[r2SCAN+U] Sr2FePdO6 [R-3]: vibrational free energy F_vib at T = 50 K = 53 meV atom⁻¹, vibrational free energy F_vib at T = 100 K = 51 meV atom⁻¹, vibrational free energy F_vib at T = 200 K = 39 meV atom⁻¹, vibrational free energy F_vib at T = 298 K = 19 meV atom⁻¹, vibrational free energy F_vib at T = 600 K = -82 meV atom⁻¹, vibrational free energy F_vib at T = 1000 K = -273 meV atom⁻¹
[r²SCAN] SrO [P63/mmc]: vibrational free energy F_vib at T = 50 K = 42 meV atom⁻¹, vibrational free energy F_vib at T = 100 K = 39 meV atom⁻¹, vibrational free energy F_vib at T = 200 K = 26 meV atom⁻¹, vibrational free energy F_vib at T = 298 K = 2 meV atom⁻¹, vibrational free energy F_vib at T = 600 K = -111 meV atom⁻¹, vibrational free energy F_vib at T = 1000 K = -319 meV atom⁻¹
[r²SCAN] SmAsO4 [I41/a]: vibrational free energy F_vib at T = 50 K = 73 meV atom⁻¹, vibrational free energy F_vib at T = 100 K = 71 meV atom⁻¹, vibrational free energy F_vib at T = 200 K = 63 meV atom⁻¹, vibrational free energy F_vib at T = 298 K = 47 meV atom⁻¹, vibrational free energy F_vib at T = 600 K = -36 meV atom⁻¹, vibrational free energy F_vib at T = 1000 K = -201 meV atom⁻¹
[r²SCAN] InIrSe3 [C2/m]: vibrational free energy F_vib at T = 50 K = 28 meV atom⁻¹, vibrational free energy F_vib at T = 100 K = 24 meV atom⁻¹, vibrational free energy F_vib at T = 200 K = 3 meV atom⁻¹, vibrational free energy F_vib at T = 298 K = -29 meV atom⁻¹, vibrational free energy F_vib at T = 600 K = -171 meV atom⁻¹, vibrational free energy F_vib at T = 1000 K = -417 meV atom⁻¹